{"compound": "CrTi₈", "space_group": "I4/mmm", "method": "r2SCAN+rVV10", "formation energy per atom [eV/atom]": 0.14}
{"compound": "InCuAu₂", "space_group": "Pmmn", "method": "DFT (PBEsol)", "formation energy per atom [eV/atom]": -0.11}
{"compound": "niobium pentachloride", "space_group": "P6₃/mmc", "method": "HSE06+D3", "mass per unit volume [g/cm^3]": 2.299, "⟨dNN⟩ [Å]": 2.273, "Nb-site bond length averaged over the 5 nearest neighbours [Å]": 2.277, "experiment": "NbCl5 (monoclinic, C2/m): density 2.84 g/cm³"}
{"compound": "NpAsS", "space_group": "P4/nmm", "system": "+0.5% biaxial strain in the (001) plane", "method": "HISS", "computed VBM–CBM gap [eV]": 0.00}
{"compound": "MoRbTeO₆", "space_group": "P312", "method": "hybrid DFT (HSE06)", "computed VBM–CBM gap [eV]": 0.00}
{"compound": "BiSnCa₂O₆", "space_group": "R3", "method": "DFT-LDA", "computed VBM–CBM gap [eV]": 0.00}
{"compound": "GeBi₂Se₄", "system": "nanosheet", "method": "TASK", "remark": "doubtful", "EA [eV]": 4.18}
{"compound": "Al₃Cu₂Au", "space_group": "P4/mmm", "method": "EAM (force field)", "mean atomic volume [Å^3/atom]": 15.7}
{"compound": "MgLi2SiS4", "space_group": "Aem2", "method": "vdW-DF3-opt1", "remark": "doubtful: it includes the strain energy of another functional's geometry", "formation energy per atom [eV/atom]": -1.15}
{"compound": "BaAgNiAl5", "space_group": "C2/m", "method": "MACE-MPA-0 (machine-learned potential)", "incompressibility [GPa]": 71}
{"compound": "Zn₂PbMg₃S₆", "space_group": "P1", "method": "PBEsol0", "computed VBM–CBM gap [eV]": 3.22}
{"compound": "PdPtSi2", "space_group": "P4mm", "system": "-0.5% uniaxial strain along [100]", "method": "HSE03", "N(E) within ~0.2 eV of EF [states/eV per atom]": 0.149, "E_strain [meV/atom]": 0.006, "uniaxial stress (tension positive) [GPa]": -0.212}
{"compound": "chlorine", "space_group": "Cmce", "system": "uniaxial strain ε = +1.5% along [100]", "method": "GW (G₀W₀@HSE06)", "remark": "doubtful: the step to a band edge, which was taken from another method's bands, may not hold here", "computed direct band gap [eV]": 7.017}
{"compound": "HgLiNaTe₂", "space_group": "I-4m2", "method": "PET-MAD-S 1.6 (machine-learned potential)", "formation energy per atom [eV/atom]": -0.72}
{"compound": "Al₅IrNi₂Co₂", "space_group": "P2/m", "method": "SevenNet-l3i5 (machine-learned potential)", "remark": "without LO-TO splitting", "top zone-centre optical mode [1/cm]": 393}
{"compound": "rutile nickel(II) fluoride", "space_group": "P4₂/mnm", "method": "DFT (PBEsol)", "lattice parameter a [Å]": 4.637, "lattice parameter c [Å]": 3.043, "mass per unit volume [g/cm^3]": 4.908, "⟨dNN⟩ [Å]": 1.984, "experiment": "a = 4.651, c = 3.084 Å (tetragonal), density 4.72 g/cm³ (pycnometry in benzene)"}